DFT results

Calculations on the (111) facet of ZnCu2SiTe2Se2 (space group Fmm2, No. 42) with r2SCAN+rVV10 yield a surface energy γ of 0.5 J m⁻².